Simulation summary

crystal; symmetry; case; method; result
monoclinic V2CoRuAs2; P21/m; double counting: fixed, bands: pbesol, kelvin: 600; PBEsol+DMFT at 600 K with a fixed double counting, paramagnetic; "E_g (DMFT, paramagnetic) 0.0 eV; DMFT mass renormalization 2.16; γ_DMFT per f.u. 46.4 mJ/(mol K²); largest long-lived local moment along one axis in paramagnetic DMFT 1.15 Bohr magnetons; largest instantaneous local magnetic moment along one axis from DMFT 2.20 Bohr magnetons"
tetragonal MnSi2; P4/mmm; double counting: fixed, bands: r2scan, kelvin: 600; r2SCAN+DMFT at 600 K with a fixed double counting, paramagnetic; E_g (DMFT, paramagnetic) 0.0 eV
MgMn2B4; Immm; double counting: fixed, bands: r2scan, kelvin: 600; r2SCAN+DMFT at 600 K with a fixed double counting, paramagnetic; "E_g (DMFT, paramagnetic) 0.0 eV; long-lived local magnetic moment (DMFT) 1.43 Bohr magnetons; instantaneous local moment (DFT+DMFT) 2.33 Bohr magnetons"
Ti2Mn4SnGe; P4/mmm; double counting: fixed, bands: pbesol, kelvin: 600; PBEsol+DMFT at 600 K with a fixed double counting, paramagnetic; "E_g (DMFT, paramagnetic) 0.0 eV; DMFT mass renormalization 2.15; γ_DMFT per f.u. 53.4 mJ/(mol K²); largest long-lived local moment along one axis in paramagnetic DMFT 0.99 Bohr magnetons; largest instantaneous local magnetic moment along one axis from DMFT 2.16 Bohr magnetons"
tetragonal Nb2Mn; P42/mnm; double counting: fixed, bands: r2scan, kelvin: 600; r2SCAN+DMFT at 600 K with a fixed double counting, paramagnetic; "E_g (DMFT, paramagnetic) 0.0 eV; largest long-lived local moment along one axis in paramagnetic DMFT 1.01 Bohr magnetons; largest instantaneous local magnetic moment along one axis from DMFT 2.33 Bohr magnetons"
Fe2BiO; I41/amd; -; PBEsol+DMFT at 600 K with a fixed double counting, paramagnetic; "E_g (DMFT, paramagnetic) 0.0 eV; largest instantaneous local magnetic moment along one axis from DMFT 2.91 Bohr magnetons; largest long-lived local moment along one axis in paramagnetic DMFT 2.71 Bohr magnetons"
monoclinic Sr3Ti2VN6; P21/m; double counting: following, bands: r2scan, kelvin: 600; r2SCAN+DMFT at 600 K, paramagnetic; "E_g (DMFT, paramagnetic) 0.0 eV; DMFT mass renormalization 1.27; γ_DMFT per f.u. 3.8 mJ/(mol K²); largest long-lived local moment along one axis in paramagnetic DMFT 0.20 Bohr magnetons; largest instantaneous local magnetic moment along one axis from DMFT 1.60 Bohr magnetons"
monoclinic K2Ba3Fe8Co2As10; C2/m; double counting: fixed, bands: r2scan, kelvin: 600; r2SCAN+DMFT at 600 K with a fixed double counting, paramagnetic; "E_g (DMFT, paramagnetic) 0.0 eV; largest long-lived local moment along one axis in paramagnetic DMFT 0.96 Bohr magnetons; largest instantaneous local magnetic moment along one axis from DMFT 2.10 Bohr magnetons"